{"formula": "Sr3In2As4", "sg": "C2/m", "xc": "DFT-PBEsol", "formation energy [eV per atom]": -0.80}
{"formula": "Hf5TaC2", "sg": "P3m1", "xc": "DFT-HSE06", "formation energy [eV per atom]": -0.50}
{"formula": "Ir2As2TeSe", "sg": "P21", "xc": "DFT-PBEsol", "formation energy [eV per atom]": -0.48}
{"formula": "Co6Cu", "sg": "C2/m", "xc": "DFT-PBEsol", "formation energy [eV per atom]": 0.06}
{"formula": "Hf2InB2", "sg": "Cmmm", "xc": "r2SCAN+SOC", "formation energy [eV per atom]": -0.67}
{"formula": "SrLa5In6", "sg": "Immm", "xc": "DFT-HSE06", "remark": "doubtful: it includes the strain energy of another functional's geometry", "formation energy [eV per atom]": -0.60}
{"formula": "HfNbPt14", "sg": "Cmmm", "xc": "PET-MAD-S 1.6 (machine-learned potential)", "formation energy [eV per atom]": -0.52}
{"formula": "CaCu2Si", "sg": "P63/mmc", "xc": "WC", "remark": "doubtful: it includes the strain energy of another functional's geometry", "formation energy [eV per atom]": -0.32}